First-principles data

| Compound | Symmetry | Case | Method | Result |
|---|---|---|---|---|
| RuCu3Al4 | P4/mmm | Si substituting for Al, 1 in 16 | r2SCAN+D3(BJ)-ATM | near-Fermi-level density of states (DOS, window half-width ≈ 0.4 eV) 0.312 states/eV per atom |
| triclinic Ti₅Hf₂C₂N₅ | P1̄ | neutral vacancy on the N sublattice (next to 6 Ti), periodic cell with 28 atoms | r2SCAN-L | near-Fermi-level density of states (DOS, window half-width ≈ 0.4 eV) 0.364 states/eV per atom |
| tetragonal Hf₆InAl | P4/mmm | Pb atom occupying an Al lattice site, 1-in-4 replacement | optB88-vdW | near-Fermi-level density of states (DOS, window half-width ≈ 0.4 eV) 0.877 states/eV per atom |
| tetragonal UOTe | P4/nmm | N atom occupying an O lattice site, 1-in-8 replacement | DFT (PBEsol) | near-Fermi-level density of states (DOS, window half-width ≈ 0.4 eV) 1.666 states/eV per atom; electron spin polarization in an energy window around EF 90.42 %; total spin magnetic moment of the cell 14.97 μB; largest local magnetic moment (spin contribution) 1.622 μB |